DFT results

r²SCAN gives ZrNi4Au (space group F-43m) a ⟨V_Bader⟩(Zr) of 12.4 Å^3, a ⟨V_Bader⟩(Ni) of 11.7 Å^3 and a ⟨V_Bader⟩(Au) of 18.8 Å^3.
r2SCAN+U gives Li₂V₃Si₃O₁₀ (space group C2/c, no. 15) a ⟨V_Bader⟩(Li) of 3.4 Å^3, a ⟨V_Bader⟩(V) of 10.7 Å^3, a ⟨V_Bader⟩(Si) of 2.8 Å^3 and a ⟨V_Bader⟩(O) of 14.8 Å^3.
r²SCAN gives CaPd5Sb3 (space group Cmcm) a ⟨V_Bader⟩(Ca) of 16.2 Å^3, a ⟨V_Bader⟩(Pd) of 19.4 Å^3 and a ⟨V_Bader⟩(Sb) of 25.2 Å^3.
r²SCAN predicts that Li₃Pu₃TaS₈ (space group R-3m, no. 166) has a ⟨V_Bader⟩(Li) of 3.9 Å^3, a ⟨V_Bader⟩(Pu) of 20.5 Å^3, a ⟨V_Bader⟩(Ta) of 12.7 Å^3 and a ⟨V_Bader⟩(S) of 30.0 Å^3.
r²SCAN gives Au₈Sn₂Si (space group C2/m, no. 12) a ⟨V_Bader⟩(Au) of 20.6 Å^3, a ⟨V_Bader⟩(Sn) of 19.2 Å^3 and a ⟨V_Bader⟩(Si) of 10.3 Å^3.
r2SCAN+rVV10 gives AgInGeSe₄ (space group I-4, no. 82) a ⟨V_Bader⟩(Ag) of 23.3 Å^3, a ⟨V_Bader⟩(In) of 21.1 Å^3, a ⟨V_Bader⟩(Ge) of 15.9 Å^3 and a ⟨V_Bader⟩(Se) of 32.7 Å^3.
r²SCAN predicts that YSc₄Ni₅ (space group P4/mmm, no. 123) has a ⟨V_Bader⟩(Y) of 15.5 Å^3, a ⟨V_Bader⟩(Sc) of 10.9 Å^3 and a ⟨V_Bader⟩(Ni) of 20.7 Å^3.
r²SCAN gives Sr₃Ag₄In₄ (space group Immm, no. 71) a ⟨V_Bader⟩(Sr) of 21.2 Å^3, a ⟨V_Bader⟩(Ag) of 29.6 Å^3 and a ⟨V_Bader⟩(In) of 29.8 Å^3.
r²SCAN predicts that Hf₆RuSi₂ (space group P-62m, no. 189) has a ⟨V_Bader⟩(Hf) of 16.5 Å^3, a ⟨V_Bader⟩(Ru) of 24.2 Å^3 and a ⟨V_Bader⟩(Si) of 23.9 Å^3.
r²SCAN predicts that Pd6PtAg (space group Fm-3m) has a ⟨V_Bader⟩(Pd) of 15.0 Å^3, a ⟨V_Bader⟩(Pt) of 17.3 Å^3 and a ⟨V_Bader⟩(Ag) of 14.5 Å^3.
r²SCAN predicts that Zr₂NbGa (space group P4/mmm, no. 123) has a ⟨V_Bader⟩(Zr) of 16.9 Å^3, a ⟨V_Bader⟩(Nb) of 22.4 Å^3 and a ⟨V_Bader⟩(Ga) of 22.1 Å^3.
r²SCAN gives AgNb14O36 (space group Immm) a ⟨V_Bader⟩(Ag) of 21.6 Å^3, a ⟨V_Bader⟩(Nb) of 9.4 Å^3 and a ⟨V_Bader⟩(O) of 15.2 Å^3.
r²SCAN predicts that Ca₃Tl (space group Fm-3m, no. 225) has a ⟨V_Bader⟩(Ca) of 20.4 Å^3 and a ⟨V_Bader⟩(Tl) of 69.3 Å^3.
r²SCAN predicts that Y6Ir5Zn (space group Immm) has a ⟨V_Bader⟩(Y) of 14.1 Å^3, a ⟨V_Bader⟩(Ir) of 27.6 Å^3 and a ⟨V_Bader⟩(Zn) of 20.4 Å^3.
r2SCAN+rVV10 gives RaSrMgSb₂ (space group Cmc2₁, no. 36) a ⟨V_Bader⟩(Ra) of 36.6 Å^3, a ⟨V_Bader⟩(Sr) of 20.8 Å^3, a ⟨V_Bader⟩(Mg) of 8.5 Å^3 and a ⟨V_Bader⟩(Sb) of 58.2 Å^3.
r²SCAN predicts that ScNiIrAl (space group F-43m, no. 216) has a ⟨V_Bader⟩(Sc) of 9.2 Å^3, a ⟨V_Bader⟩(Ni) of 15.2 Å^3, a ⟨V_Bader⟩(Ir) of 26.5 Å^3 and a ⟨V_Bader⟩(Al) of 6.7 Å^3.
r²SCAN gives Ta2BeP (space group P21/m) a ⟨V_Bader⟩(Ta) of 14.9 Å^3, a ⟨V_Bader⟩(Be) of 5.1 Å^3 and a ⟨V_Bader⟩(P) of 18.5 Å^3.
r2SCAN+U predicts that LaTi₃O₇ (space group P2₁/m, no. 11) has a ⟨V_Bader⟩(La) of 18.6 Å^3, a ⟨V_Bader⟩(Ti) of 7.2 Å^3 and a ⟨V_Bader⟩(O) of 13.1 Å^3.
r2SCAN+rVV10 predicts that ordered PbSe₀.₂₅S₀.₇₅ (space group Cmmm, no. 65) has a ⟨V_Bader⟩(Pb) of 24.7 Å^3, a ⟨V_Bader⟩(Se) of 31.2 Å^3 and a ⟨V_Bader⟩(S) of 28.4 Å^3.
r2SCAN+rVV10 predicts that ordered Ta₀.₅Nb₀.₅Se₂ (space group P-6m2, no. 187) has a ⟨V_Bader⟩(Ta) of 14.0 Å^3, a ⟨V_Bader⟩(Nb) of 13.8 Å^3 and a ⟨V_Bader⟩(Se) of 26.5 Å^3.
r²SCAN predicts that CrFe7 (space group I4/mmm) has a ⟨V_Bader⟩(Cr) of 11.1 Å^3 and a ⟨V_Bader⟩(Fe) of 11.8 Å^3.
r²SCAN gives V₁₃Mo₃ (space group Amm2, no. 38) a ⟨V_Bader⟩(V) of 12.6 Å^3 and a ⟨V_Bader⟩(Mo) of 18.2 Å^3.
r2SCAN+rVV10 predicts that ZrPoO (space group P4/nmm) has a ⟨V_Bader⟩(Zr) of 12.5 Å^3, a ⟨V_Bader⟩(Po) of 39.6 Å^3 and a ⟨V_Bader⟩(O) of 11.1 Å^3.
r2SCAN+rVV10 predicts that Ba₂GaBi₅ (space group I4mm, no. 107) has a ⟨V_Bader⟩(Ba) of 29.2 Å^3, a ⟨V_Bader⟩(Ga) of 29.0 Å^3 and a ⟨V_Bader⟩(Bi) of 38.6 Å^3.